Gd2Sn2O7 in Fd-3m, (211) surface | DFT (r2SCAN) (remark: may be polar) | E_surf 1.91 J/m^2
β-Bi2Ti4O11, (0 1 0)-oriented surface | DFT (r2SCAN) | E_surf 0.77 J/m^2